DFT results

formula	symmetry	method	equilibrium volume V0 from ML force field relaxation only (no DFT relaxation) [Å³/atom]	MLIP formation energy (MLIP-relaxed structure, no DFT relaxation) [eV per atom]	MLP-predicted formation energy with respect to competing phases for a structure relaxed by the MLP only, without DFT [meV/atom]
cubic CaFe₇O₁₂ (calcium iron oxide)	Im3̄, cubic	a learned potential, on a structure that the potential relaxed and DFT didn't	10.07	-1.768	114
cubic TiPd₂Zn intermetallic	Fm3̄m, cubic	a learned potential, on a structure that the potential relaxed and DFT didn't	14.60	-0.633	31
ScNi2Al2	P-3m1	a learned potential, on a structure that the potential relaxed and DFT didn't	15.22	-0.550	105
monoclinic RbAgF₄ (rubidium silver fluoride)	C2/m, monoclinic	a learned potential, on a structure that the potential relaxed and DFT didn't	18.47	-1.727	25
rhombohedral NaAlGe₂O₆	R3, rhombohedral	a learned potential, on a structure that the potential relaxed and DFT didn't	9.27	-2.281	143
rhombohedral NaCuNb₂O₆ (sodium copper niobium oxide)	R3, rhombohedral	a learned potential, on a structure that the potential relaxed and DFT didn't	11.39	-2.403	51
Sc2Fe	I4/mcm	a learned potential, on a structure that the potential relaxed and DFT didn't	19.04	-0.038	66
orthorhombic Rb₂Li₇BO₆	Amm2, orthorhombic	a learned potential, on a structure that the potential relaxed and DFT didn't	11.18	-2.096	80
Ga2Ge3Sb2O12	R-3	a learned potential, on a structure that the potential relaxed and DFT didn't	11.83	-1.861	79
NaCaN	P4/nmm	a learned potential, on a structure that the potential relaxed and DFT didn't	19.17	-0.334	143
tetragonal KVOF₃	P4/nmm, tetragonal	a learned potential, on a structure that the potential relaxed and DFT didn't	13.62	-2.939	73
LiSiB	Pnma	a learned potential, on a structure that the potential relaxed and DFT didn't	10.73	-0.080	128
La2CdO4	Pbam	a learned potential, on a structure that the potential relaxed and DFT didn't	15.34	-2.930	122
monoclinic Na₆Si₃B₂O₁₂	C2, monoclinic	a learned potential, on a structure that the potential relaxed and DFT didn't	10.82	-2.590	123
tetragonal Zr₂NiSi₂ (zirconium nickel silicide)	P4/mbm, tetragonal	a learned potential, on a structure that the potential relaxed and DFT didn't	15.92	-0.824	121
NaLiSi3O7	C2221	a learned potential, on a structure that the potential relaxed and DFT didn't	12.33	-2.948	43